Computed values

| crystal | symmetry | theory | result | lab value |
|---|---|---|---|---|
| rhombohedral Cs4Bi5Te10 | R-3m, No. 166 | r²SCAN | mass density 6.17 g/cm3; formation energy ΔEcp relative to the most competing phases 51 meV per atom; cohesive energy (E_coh) 2.55 eV per atom; Fermi-level density of states 0.30 per eV per atom | - |
| tetragonal beryllium silicon nitride (BeSiN2) | P41212, No. 92 | r²SCAN | mass density 3.12 g/cm3; cohesive energy (E_coh) 5.88 eV per atom | BeSiN2 (wurtzite, P63mc): density 3.12 g/cm³ (pycnometric) |